Calculated properties

crystal; symmetry; method; result
Ta6Mn5Co; Immm, #71; DFT-r2SCAN; cell volume per atom 14.2 A^3/atom
Sr2RhAl; R3m, #160; r2SCAN+rVV10; formation energy -0.43 eV atom⁻¹